DFT results

Ni<sub>4</sub>InSi (space group Pmc2<sub>1</sub>); r²SCAN; width of the photon-energy range with hyperbolic dispersion: 0.00 eV; average interband contribution to Im(ε) in the 800–2500 nm range: 51
VRuPd (space group Cmc2<sub>1</sub>); r²SCAN; width of the photon-energy range with hyperbolic dispersion: 0.00 eV; average interband contribution to Im(ε) in the 800–2500 nm range: 60
Ta<sub>4</sub>NbRu (space group P4/mmm); r²SCAN; width of the photon-energy range with hyperbolic dispersion: 0.00 eV; average interband contribution to Im(ε) in the 800–2500 nm range: 45
D019 Mg<sub>0.75</sub>Cd<sub>0.25</sub>; r²SCAN; width of the photon-energy range with hyperbolic dispersion: 0.00 eV; average interband contribution to Im(ε) in the 800–2500 nm range: 77